Computed values

Formula & Symmetry & System & Functional & Result \\
\hline
trigonal MgCd2F6 & P-31m & using the MgZn2F6 cell parameters & LDA & computed Eg^dir 4.698 eV \\
hexagonal InCuAl2O4 & P-6m2 & - & MACE-MPA-0 (machine-learned potential) & stiffness matrix element C44 43.76 GPa; Hill-averaged Poisson ratio 0.275; aggregate compressional wave velocity VP 6.749 km/s; polycrystalline transverse sound velocity 3.759 km/s; θD from elastic constants 553.1 K \\